## amorphous SiOCN with 11 at.% H (Si40O40N18C10H14 model), one H2 molecule, transition state of the bottleneck hop in one glass model, through a ring of 8 Si, 2 C, 1 N and 5 O, centred 2.1 Å from the closest atom of the undistorted host, tightest contact 2.16 Å from guest H to host O
r²SCAN+rVV10 results
remark: the glass is a bond-switching model
ω_harm of the guest (highest mode, fixed host): 4380 cm^-1
2nd highest harmonic vibrational wavenumber of the guest in the rigid glass: 700 cm^-1
harmonic vibrational frequency of the guest's 3rd highest mode with the glass atoms frozen: 400 cm^-1
harmonic wavenumber ν̃ of the 4th highest guest mode in a rigid glass matrix: 340 cm^-1
harmonic wavenumber ν̃ of the 5th highest guest mode in a rigid glass matrix: 250 cm^-1

## hydrogenated amorphous carbon (a-C:H) with 36% H (modelled as C96H54), one CO2 molecule, at one cell's bottleneck, centred 1.79 Å from the nearest atom of the undisturbed glass, closest contact O to H 1.90 Å, at the transition state
r²SCAN+rVV10 results
remark: the glass is a bond-switching model; for the intact gas, which may also react with the glass
ω_harm of the guest (highest mode, fixed host): 2400 cm^-1
2nd highest harmonic vibrational wavenumber of the guest in the rigid glass: 1350 cm^-1
harmonic vibrational frequency of the guest's 3rd highest mode with the glass atoms frozen: 600 cm^-1
harmonic wavenumber ν̃ of the 4th highest guest mode in a rigid glass matrix: 570 cm^-1
harmonic wavenumber ν̃ of the 5th highest guest mode in a rigid glass matrix: 340 cm^-1
harmonic wavenumber ν̃ of the 6th highest guest mode in a rigid glass matrix: 200 cm^-1